Task: estimate the HSE06 result for Ti6ZrSb6 (P6/mmm).
Answer: density of states within about 0.4 eV of the Fermi level 0.358 states/eV per atom

Q: What does HISS give for the Al4Cu2Ti3(010) surface (C2/m) (8.5 Å film)?
A: The density of states within about 0.2 eV of the Fermi level is 0.414 states/eV per atom.

Q: What does LDA give for a neutral Pb vacancy (next to 6 Se) in Pb3Se2Te (P-3m1) (24-atom cell, from the pure elements)?
A: The formation energy is 1.99 eV.

Q: What does HSE06 give for the Mo2WNb3(010) surface (Cm) (8.0 Å film)?
A: The work function is 3.72 eV.

Task: estimate the r2SCAN result for ZnCu2Sc3 (P4/mmm).
Answer: formation energy -0.33 eV/atom

Task: estimate the HSE06 result for the ordered MgSn0.5Si0.5P2(100) surface (I-4) (11.6 Å film).
Answer: electron affinity 3.73 eV

Q: What does r2SCAN give for the P_Se defect (next to 4 Zn) in ordered Cd0.25Zn0.75Se (P-4m2) (1 in 16)?
A: The substitution energy is 2.11 eV.

Q: What does r2SCAN give for the Fe_In defect in 3R-silver indium oxide (25% Fe)?
A: The net spin moment of the cell is 5 μB and the largest spin moment on one atom is 4.130 μB.

Task: estimate the r2SCAN result for the (001) surface of Ti2Pt3 (Cmcm) (6.9 Å film).
Answer: surface energy 1.64 J/m2

Q: What does HSE06 give for strontium hydride fluoride (P4/nmm)?
A: The calculated band gap is 4.00 eV.

Task: estimate the PBEsol result for the (110) surface of Heusler HfPd2Al (Fm-3m) (9.0 Å film).
Answer: work function 4.17 eV

Q: What does PET-OMat-S (machine-learned potential) give for the SnCu3(311) surface (Pm-3m) (10.3 Å film)?
A: The surface energy is 0.96 J/m2.

Task: estimate the r2SCAN+SOC result for a neutral Cu-on-Pt antisite in Pt2NiCu5 (Pmmm) (32-atom cell).
Answer: density of states within about 0.4 eV of the Fermi level 0.761 states/eV per atom

Task: estimate the SOGGA result for the F_O defect (site 2 of 2) in MoV2TaO6 (P1) (1 in 18) (remark: doubtful).
Answer: net spin moment of the cell 8.01 μB and largest spin moment on one atom 2.102 μB

Task: estimate the HISS result for the ordered In0.6Al0.4As0.2Sb0.8(100) surface (C2) (14.9 Å film).
Answer: calculated band gap 1.37 eV

Q: What does HISS give for ordered Cd0.8Hg0.2S0.6Te0.4 (Cm)?
A: The calculated band gap is 1.30 eV.

Task: estimate the r2SCAN result for MnTi9Ge7 (P3) (close pair).
Answer: shortest distance between the two Mn atoms 2.659 Å

Task: estimate the PET-OMat-S (machine-learned potential) result for RuVTiSi2 (Pmc21).
Answer: elastic Debye temperature 568.0 K

Q: What does r2SCAN-L give for Al2CuNiCo (P3m1)?
A: The density of states within about 0.4 eV of the Fermi level is 0.608 states/eV per atom.

Task: estimate the HSE06 result for the V_Br^{×} defect in CdTlSbBr6 (P312) (27-atom cell).
Answer: calculated widest gap near the Fermi level 1.808 eV, calculated gap between filled and empty levels 1.808 eV, net spin moment of the cell 1 μB and largest spin moment on one atom 0.449 μB

Task: estimate the PET-OMat-S (machine-learned potential) result for the (110) surface of Cs2NaTiBr6 (Fm-3m) (11.5 Å film).
Answer: surface energy 0.13 J/m2

Q: What does PBEsol give for AgNi2Li6 (C2/m)?
A: The calculated band gap is 0.00 eV.

Task: estimate the PBEsol result for the rhombohedral europium oxide fluoride(0001) surface (6.4 Å film).
Answer: mean distance to the nearest neighbour 2.340 Å, distance between the film's outermost nuclei 4.637 Å and shortest distance between two atoms 2.312 Å

Task: estimate the r2SCAN result for K9Ba9Sb8Te (P1) (middle pair).
Answer: shortest distance between the two Te atoms 5.807 Å

Q: What does PET-MAD-S 1.6 (machine-learned potential) give for Zr3Pd4As4 (I-42m)?
A: The formation energy is -0.81 eV/atom.

Task: estimate the PBEsol result for SnPd8Sb2 (C2/m).
Answer: volume 16.3 Å³/atom

Q: What does r2SCAN give for Cu4SnSiSe2Te4 (Cm)?
A: The volume is 25.5 Å³/atom.

Task: estimate the r2SCAN result for the Ni5Co(101) surface (P4/mmm) (11.9 Å film).
Answer: work function 4.46 eV

Task: estimate the r2SCAN+SOC result for the Sc_Ta defect in A15 AuTa3 (4.17% Sc).
Answer: density of states within about 0.4 eV of the Fermi level 0.974 states/eV per atom

Task: estimate the HSE06 result for a thin (11-20)-oriented layer of In2CuNi2 (about 8 Å thick (on the ordered crystal's own axes), with Sn for the outermost In).
Answer: work function 4.52 eV

Task: estimate the HSE06 result for the Cd_Ga defect (site 5 of 7) in ordered Ga0.875Al0.125Sb (Cm) (1 in 21).
Answer: calculated widest gap near the Fermi level 0.599 eV and calculated gap between filled and empty levels 0.000 eV

Task: estimate the r2SCAN result for the ZnIr3(100) surface (Imm2) (4.1 Å film) (remark: doubtful: it includes the strain energy of another functional's geometry).
Answer: surface energy 2.69 J/m2